Calculated properties

Crystal; Space group; Case; Theory; Result
Ga3 Zr1; I4/mmm, no. 139; aluminum atom occupying a gallium lattice site (site 2 of 2), 6.67% Al substitution; DFT-r2SCAN; "lattice constant a 3.891 Å; lattice constant c 9.068 Å; mean distance from the doped site to its 12 nearest neighbours 2.903 Å; change in volume per atom -0.175 %"
Ca1 O2 Zn1(11-20) slab; R-3m, no. 166; 4.8 Å thick film; DFT-r2SCAN; "mean distance to the nearest neighbour 2.115 Å; distance between the film's outermost nuclei 3.383 Å; shortest distance between two atoms 1.963 Å"
Ge1 O8 Si3; C2/m, no. 12; neutral germanium antisite on the silicon site (site 2 of 2), 36-atom supercell; DFT-PBEsol; "mean outward shift of the defect site's first shell of neighbours 0.070 Å; largest shift of a host atom 0.082 Å"
Al4 Cu1 Ru1; P4/mmm, no. 123; -; DFT-r2SCAN; "lattice constant a 4.274 Å; lattice constant c 5.404 Å"
Fe1 Ni1(10-10) slab; R-3m, no. 166; 3.6 Å thick film; DFT-PBE; net moment 1.82 μB per atom
Al5 As3 P2(11-20) slab; R3m, no. 160; 4.0 Å thick film; rSCAN; electron affinity 3.73 eV
Se3 Te1 W2; Pmc2_1, no. 26; 2D form, 2-layer; DFT (LDA); cleavage energy 0.35 J/m²
Ti1 W2(11-20) slab; P-3m1, no. 164; 11.1 Å thick film; DFT-PBE; density of states within about 0.2 eV of the Fermi level 1.038 states/eV per atom